## Na2BaSiSe4 (space group I-42m), (100) surface, 7.4 Å film
r²SCAN results
surface energy per unit area: 0.36 J/m2

## orthorhombic intermetallic ScAu3 (space group Pmmn), (001) facet, 10.0 Å thick film
GGA-PBEsol results
calculated band gap: 0.00 eV

## rhombohedral intermetallic Mg3VRh4 (space group R-3m), substitutional Au on the Rh site (next to 7 Mg, 6 Rh and 1 V), substituted fraction x = 1/16
SevenNet-l3i5 (machine-learned potential) results
ΔE_sub: 0.10 eV

## Na3Mg2BiO6 (space group C2/m), neutral Li interstitial, 36-atom cell
r²SCAN results
net magnetic moment of the simulation cell (spin only): 0.997 μ_B
maximum atom-resolved spin moment: 0.149 μ_B